Calculated properties

When a surface Si atom (bonded to 4 Ni and Si, and to Sn of the adsorbate; 0.1 Å above the adsorbate-free surface's top heavy atom) beside reacted SnCl4 (split into Cl2Sn (on Ni and Si) and 2 × Cl (on Si)) on pristine NiSi(010) in the Pnma setting with b as the smallest lattice parameter (coverage 0.89 per nm²) is calculated with r²SCAN+rVV10 (remark: the thin slab distorts; the surface is metastable, as it has a lower form; other products may be lower), the shortest Si–Ni bond is 2.36 angstrom, the largest bonded Si–Ni distance is 2.57 angstrom, the Si–Si bond length is 2.48 angstrom and the d(Si–Sn_ads) is 2.68 angstrom.